DFT results

## ordered Hf₀.₅Zr₀.₅O₂ [No. 65], Rh_Zr
DD-RSH-CAM results
remark: this charge state isn't settled
distance from the Rh atom to its nearest neighbour, O (charge -1): 2.07 Å
displacement of the Rh atom from the lattice site (charge -1): 0.00 Å
distance from the Rh atom to its nearest neighbour, O (charge -2): 2.12 Å
displacement of the Rh atom from the lattice site (charge -2): 0.00 Å
distance from the Rh atom to its nearest neighbour, O (charge -3): 2.25 Å
displacement of the Rh atom from the lattice site (charge -3): 0.00 Å

## unbroken Si-O bond near the interface between amorphous SiO₂ and β-Ga₂O₃(2̄01), 1.7 Å into the amorphous SiO2 from interface 1, total charge 0, reaction: Si-O + HF → Si-F + H-O
r²SCAN results
remark: one path at one site in one model; the bonds that change differ from those named; an end point may not be fully relaxed; not checked against measurements
energy of the final state relative to the neutral site alone and HF in the gas: -1.14 eV

## aqueous H₂O₂/HF oxidation of the Si-H bond, with Si(SiH₃)₃-H as a cluster model of silicon, 3 extra waters included explicitly, relative to the preassociated etchant at 1 M, single-step oxidation path
ωB97M-V/SMD//B3LYP-D4 results
remark: this method missed its lab check
continuum solvation part of the Gibbs energy barrier at 25 °C: -21.4 kJ/mol
zero-point part of the Gibbs energy barrier at 25 °C: -6.0 kJ/mol
thermal enthalpy part of the Gibbs energy barrier at 25 °C: 3.2 kJ/mol

## orthorhombic GaPtSc [No. 62]
RPBE results
remark: not checked against measurements
electron-phonon coupling constant λ: 0.474
transport electron-phonon coupling constant λ_tr (along a): 0.548
transport electron-phonon coupling constant λ_tr (along b): 0.481
transport electron-phonon coupling constant λ_tr (along c): 0.477
logarithmic average phonon energy ω_log: 10.2 meV